First-principles data

With LAK on r²SCAN geometries, we obtain for an O atom (bonded to 4 In; 3.46 Å from the defect) at an O vacancy (charge 0; the missing O was bonded to 1 In and 2 Zn; nearest metals In at 1.7 Å, Zn at 1.7 Å, Zn at 2.9 Å, Ga at 3.1 Å and Ga at 3.3 Å) in InGaZnO₄ in a low-density amorphous state at 5.24 g/cm³ (remark: such values missed their lab check; a learned potential made the glass) a quadrupole coupling C_Q of ¹⁷O of 1.70 MHz.